DFT results

- tetragonal Ti2N (dititanium nitride) (space group No. 136), substitutional Re on the Ti site (ReTi): DFT-r2SCAN Re magnetic moment 0 μB, trace of the relaxation volume tensor -2.1 Å³, shortest Re-N interatomic distance 2.04 Å